Simulation summary

With HSE06+D3, we obtain for Ti6TeS14 (R-3) a formation energy of -1.19 eV/atom.
With r²SCAN+rVV10, we obtain for K6Tl2TaNbO6F6 (Amm2) a formation energy of -2.72 eV/atom.
Calculations on TlScW2O8 (P-3m1) with r²SCAN+rVV10 yield a formation energy of -2.50 eV/atom.
With DFT-r2SCAN, we obtain for Cu2GeS3 (Imm2) a formation energy of -0.41 eV/atom. When Cu2GeS3 (Cc) is measured, the formation enthalpy is -0.3691 eV/atom (298 K, EMF).
With r²SCAN+D4, we obtain for GaSbSe (Pbam) a formation energy of -0.44 eV/atom.
Calculations on ScZr3C3 (P2/m) with r²SCAN+rVV10 yield a formation energy of -0.89 eV/atom.
With DFT-r2SCAN, we obtain for rock-salt PmN a formation energy of -1.69 eV/atom.
With DFT-r2SCAN, we obtain for CoOs4Ir4Au (P-3m1) a formation energy of 0.05 eV/atom.
Calculations on Na4P2Se6 (P-1) with r²SCAN+rVV10 yield a formation energy of -0.84 eV/atom.
With r²SCAN+rVV10, we obtain for HgBe7Te8 (R3m) a formation energy of -0.38 eV/atom.
With DFT-r2SCAN, we obtain for MgAlBO4 (P1) a formation energy of -2.99 eV/atom.
Calculations on GaS (R-3m) with DFT-r2SCAN yield a formation energy of -0.77 eV/atom. As measured, GaS (P63/mmc) has a formation enthalpy of -194.1 kJ/mol (298 K).
With DFT-r2SCAN, we obtain for LiLuMgN2 (P3m1) a formation energy of -1.25 eV/atom.
With r²SCAN+rVV10, we obtain for HgSnBi2 (Pmmn) a formation energy of 0.10 eV/atom.
Calculations on Fe5Ni4 (C2/m) with DFT-r2SCAN yield a formation energy of -0.02 eV/atom.
Calculations on Zr2InSn3H4 (C2) with DFT-r2SCAN yield a formation energy of -0.11 eV/atom.